{"formula": "a 5-layer stack of MoS2 in AbA BcB AbA BaB CbC stacking", "case": "sites lettered from the bottom, anions in capitals", "xc": "rev-vdW-DF2", "remark": "not checked against measurements", "interlayer distance between the facing atomic planes of layers 1 and 2 from the bottom [angstrom]": 3.018, "interlayer distance between the facing atomic planes of layers 2 and 3 from the bottom [angstrom]": 3.018, "interlayer distance between the facing atomic planes of layers 3 and 4 from the bottom [angstrom]": 3.041, "interlayer distance between the facing atomic planes of layers 4 and 5 from the bottom [angstrom]": 3.018}
{"formula": "amorphous InGaZnO4", "case": "Ga atom (bonded to 4 O; 3.87 Å from the defect) at interstitial H (charge -1; as H on metal; nearest metals Zn at 1.7 Å, In at 1.9 Å, Zn at 2.7 Å, In at 2.9 Å and Ga at 3.3 Å)", "xc": "LAK on r2SCAN geometries", "remark": "such values missed their lab check; a learned potential made the glass; usually not the lowest form at this charge; includes a lasting rearrangement of the glass", "⁷¹Ga NMR quadrupolar coupling parameter C_Q [MHz]": 20.8}
{"formula": "MnP-type ruthenium monophosphide", "xc": "r2SCAN+rVV10//rev-vdW-DF2", "remark": "has imaginary modes; only collinear orders in a small cell were searched", "total magnetic moment per formula unit [Bohr magnetons]": 0.00, "max. atomic moment [Bohr magnetons]": 0.28}
{"formula": "Al-terminated Al3Ti(110) with an adlayer of Cl atoms", "case": "cell cross-section 1.4 nm^2", "xc": "r2SCAN+rVV10//rev-vdW-DF2", "remark": "not checked against measurements; the surface itself rearranges; at best metastable in rev-vdW-DF2; may be far too high, as forms that rebuild the surface were set aside", "E_form per adsorbate (mean, 8.6 nm⁻², Cl2(g) reference) [eV]": -2.38}
{"formula": "pair of neutral Na and Ga atoms in vacuum", "case": "lowest-energy state found, with respect to the isolated atoms", "xc": "scalar-relativistic CCSD(T)", "remark": "not checked against measurements", "interatomic potential at 0.45 Å [eV]": 927.4, "interatomic potential at 0.5 Å [eV]": 682.9, "interatomic potential at 0.6 Å [eV]": 396.0, "interatomic potential at 0.7 Å [eV]": 243.9, "interatomic potential at 0.8 Å [eV]": 147.4, "interatomic potential at 0.9 Å [eV]": 88.91}
{"formula": "gaseous ZrCl(OH)3", "case": "name: chlorotrihydroxozirconium", "xc": "ωB97M-V without VV10//ωB97X-D3(BJ)", "remark": "not checked against measurements", "mean static electronic polarisability [Å^3]": 9.87}
{"formula": "N(CH3)2(ads) on CoSi(100), mixed Co–Si termination", "case": "cell cross-section 1.17 nm^2", "xc": "RPBE//rev-vdW-DF2", "remark": "not checked against measurements; the surface itself rearranges; a forced packing, past saturation", "average formation energy per adsorbate at a coverage of 6.8 nm⁻², relative to gas-phase CH4, NH3 and H2 [eV]": 3.78}
{"formula": "Si(100)-(2×1):F with one F on each dimer atom", "case": "etch step F2(g) → F (on a further Si) + F (on the site's own Si and its neighbour Si), with the surface's Si-Si parted (the first reaction of F2 near the Si-O back bond of (*O)(*Si)(*SiF)SiF; O inserted in one of its back bonds), 1.18 nm^2 surface supercell", "xc": "r2SCAN+rVV10", "remark": "this method missed its lab check on barriers; another bond may react more easily", "Ea from the adsorbed state [eV]": 0.00, "apparent activation barrier relative to the separated reactants [eV]": -0.18, "reverse activation barrier, Ea,rev [eV]": 6.71, "highest overall barrier between any state and a later state on the energy profile [eV]": 0.00}
{"formula": "amorphous SiO2 surface bearing 4.1 OH groups per nm²", "case": "reaction Ru(dmbd)(CO)3 → Ru(dmbd)(CO)2* + CO (Ru(dmbd)(CO)3 = tricarbonyl(2,3-dimethylbutadiene)ruthenium) at a full inhibitor layer of acetic acid (bound by AcOH + OH* → C2H3O2* + H2O; 3.4 per nm²), less one molecule per cell,, supercell area 1.45 nm², p_gas = 10 Pa", "xc": "transition-state theory on rev-vdW-DF2//r2SCAN+rVV10", "remark": "not checked against measurements; one patch of a glass that a learned potential made; the slab has a lower form; with estimated vibrations", "base-10 logarithm of the per-site net rate in s⁻¹ at 150 °C, assuming no competing reactions": -16.1, "base-10 logarithm of the per-site net rate in s⁻¹ at 250 °C, assuming no competing reactions": -13.4, "base-10 logarithm of the per-site net rate in s⁻¹ at 350 °C, assuming no competing reactions": -11.5}
{"formula": "amorphous Si3N4 with surface densities of 4.3 NH2 and 4.3 NH per nm²", "case": "reaction N-H* + HfCpCl3 → N-HfCl3* + CpH (HfCpCl3 = trichloro(cyclopentadienyl)hafnium), simulation cell cross-section 1.16 nm²", "xc": "r2SCAN+rVV10", "remark": "one patch of a glass that a learned potential made; the slab has a lower form", "atoms-in-molecules (AIM) charge of the reacting N atom at the transition state [e]": -1.68, "atoms-in-molecules (AIM) charge of the reacting H atom at the transition state [e]": 0.33, "atoms-in-molecules (AIM) charge of the reacting Hf atom at the transition state [e]": 2.51}
{"formula": "gas-phase ion-pair formation e⁻ + HfCl4(NMe3) → HfCl3(NMe3)⁺ + Cl⁻ + e⁻", "xc": "PBE0-D3(BJ)//ωB97X-D3(BJ)", "remark": "not checked against measurements", "minimum energy thermochemically required for the reaction at 0 K [eV]": 6.86}
{"formula": "ZnSe (zinc selenide)", "sg": "F-43m", "case": "Shockley partial of 90° character, b = 1/6⟨112⟩, line direction ⟨110⟩, slip plane (111), lowest-energy core found, periodic dislocation dipole, core separation 19 Å", "xc": "r2SCAN", "remark": "not checked against measurements", "Kb²/4π [eV/Å]": 0.116, "dislocation excess volume per unit length (average of Se and Zn cores) [Å³/Å]": 1.6}
{"formula": "amorphous Al2O3 surface bearing 7.2 OH groups per nm²", "case": "reaction O-[C2H5]* + MoCl5 → O-MoCl4* + [C2H5]Cl at a full inhibitor layer of iodoethane (bound by EtI + H* → C2H5* + HI; 4.5 per nm²), less one molecule per cell,, simulation cell cross-section 1.11 nm²", "xc": "rev-vdW-DF2//r2SCAN+rVV10", "remark": "not checked against measurements; one patch of a glass that a learned potential made; the slab has a lower form", "ΔETS (vs. separated reactants) [eV]": 0.56, "activation barrier relative to the adsorbed state [eV]": 1.18, "ΔE_rxn (separated reactants → adsorbed products) [eV]": -1.80, "ΔE, separated reactants → separated products [eV]": -1.51}
{"formula": "gaseous TiF2Cl", "case": "name: chlorodifluorotitanium", "xc": "ωB97M-V without VV10//ωB97X-D3(BJ)", "net dipole moment [D]": 0.37}
{"formula": "the gas-phase dissociative electron attachment e⁻ + borazine → H5B3N3 (SMILES [B]1NBNBN1) + H⁻", "xc": "ωB97M-V//ωB97X-D3(BJ)", "remark": "not checked against measurements", "minimum energy thermochemically required for the reaction at 0 K [eV]": 3.90}
{"formula": "nitrogen incorporated in place of oxygen in an amorphous Ga-Zn-O network (Ga-to-Zn ratio of 1 to 1)", "case": "3-fold O site, pre-defect distances 1.84/1.89 Å to Ga and 1.91 Å to Zn", "xc": "HISS", "remark": "a learned potential made the glass; not checked against measurements, and a related check on crystals missed; one site in one model", "(-/+) CTL below the CBM [eV]": 1.77, "(-/+) CTL above the VBM [eV]": 2.33}